First-principles data

r2SCAN run on orthorhombic Al₂Cu₃La [Cmmm] finished: volumetric mass density = 6.30 g/cm^3, energy relative to the most stable decomposition products = -6 meV per atom, cohesive energy of the solid = 4.20 eV per atom, total DOS at the Fermi energy = 0.42 per eV per atom
r2SCAN+rVV10 run on monoclinic NbNaOCl₄ [C2] finished: volumetric mass density = 2.81 g/cm^3, energy relative to the most stable decomposition products = 14 meV per atom, cohesive energy of the solid = 4.30 eV per atom
r2SCAN run on orthorhombic SnLa₂S₅ [Pbam] finished: volumetric mass density = 5.07 g/cm^3, energy relative to the most stable decomposition products = -12 meV per atom, cohesive energy of the solid = 5.02 eV per atom
r2SCAN run on tetragonal ZnMg₂AsN [P4/mmm] finished: volumetric mass density = 4.62 g/cm^3